According to DFT (LDA), a neutral vacancy on the Te sublattice (site 3 of 4) in ScSb3Se2Te4 (space group Cm) (30-atom cell) has a calculated gap between filled and empty levels of 0.166 eV.
At the WC level, the (100) surface plane of BiSbSe3 (space group Pnma) (11.6 Å film) shows a calculated band gap of 0.95 eV.
At the MACE-MPA-0+D3(BJ) (machine-learned potential) level, Zn2GaIn3O8 (space group R-3m) shows an elastic constant C44 of 56.45 GPa, a highest zone-centre vibration of the computed cell of 594.9 cm⁻¹, a Poisson's ratio (Hill average) of 0.321, a longitudinal speed of sound in a polycrystal of 5.940 km/s, a transverse speed of sound in a polycrystal of 3.051 km/s and an elastic Debye temperature of 439.9 K.
At the DFT-PBEsol level, the (11-20) surface plane of yttrium monoaluminate (space group R-3c) (5.3 Å film) shows an electron affinity of 2.34 eV.
At the DFT-PBEsol level, Rb2Au2I3Cl3 (space group P1) shows an energy of mixing from RbAuI3 and RbAuCl3 in the C2/m structure of 4.842 meV/atom and a hole mass (harmonic mean over directions) of 0.194 m_e.
At the DFT-PBE level, PtAgCu3 (space group R3m) shows a density of states within about 0.4 eV of the Fermi level of 0.361 states/eV per atom.
According to DFT-PBE, ordered PbS0.5Se0.5 (space group P4/mmm) has a formation energy of -0.55 eV per atom.
Experimentally, Co (Fm-3m) has a mean surface energy of 1.95 J/m² (solid-vapour, near melting point). According to DFT-PBE, the (0001) surface of dhcp Co (space group P63/mmc) (18.2 Å film) has a surface energy of 2.10 J/m².